{"formula": "O2S", "sg": "#40", "xc": "HSE06", "calculated band gap [eV]": 5.89}
{"formula": "Cu7Si", "sg": "Fm-3m", "case": "+1% uniaxial strain along [110], other dimensions held", "xc": "HSE06", "calculated band gap [eV]": 0.00}
{"formula": "Mg3S4Zn", "sg": "#166", "xc": "DD-r2SCANH", "calculated band gap [eV]": 3.43}
{"formula": "CsRb2GaF6", "sg": "P-1", "xc": "DD-r2SCANH", "calculated band gap [eV]": 11.47}
{"formula": "cristobalite-type GeO2", "sg": "#92", "xc": "HISS", "calculated band gap [eV]": 6.83, "experiment": "GeO2 (rutile, P42/mnm): band gap = 4.6 eV"}
{"formula": "AlGaSe2", "sg": "#8", "case": "keeping the AlGaTe2 lattice", "xc": "DD-PBE0", "calculated band gap [eV]": 2.08}
{"formula": "MgO6Sc2Sn", "sg": "#146", "case": "P = 8 GPa", "xc": "DD-r2SCANH", "calculated band gap [eV]": 7.09}
{"formula": "AgFrS", "sg": "#63", "xc": "PBEsol", "calculated band gap [eV]": 1.62}
{"formula": "C2InNb4Si", "sg": "#187", "case": "keeping the Nb4InGaC2 lattice", "xc": "HSE06", "calculated band gap [eV]": 0.00}
{"formula": "CaO6Sb2Sn", "sg": "#146", "case": "shear strain of +1.5% between the [1-100] and [0001] directions", "xc": "r2SCANh", "calculated band gap [eV]": 4.25}
{"formula": "B4N3P", "sg": "#8", "xc": "evGW0@r2SCAN", "calculated band gap [eV]": 2.00}
{"formula": "Ga3Pd2Sr", "sg": "#191", "xc": "HSE06", "calculated band gap [eV]": 0.00}
{"formula": "Zr3Cd", "sg": "Pm-3m", "xc": "HSE06", "calculated band gap [eV]": 0.00}
{"formula": "Cr3Rb3STe5", "sg": "#8", "xc": "PBEsol", "calculated band gap [eV]": 0.56}
{"formula": "NbAu2", "sg": "Cmcm", "xc": "r²SCAN", "calculated band gap [eV]": 0.00}
{"formula": "Cl3FPRb", "sg": "#1", "case": "keeping the RbAsCl3F lattice", "xc": "HSE06", "calculated band gap [eV]": 4.99}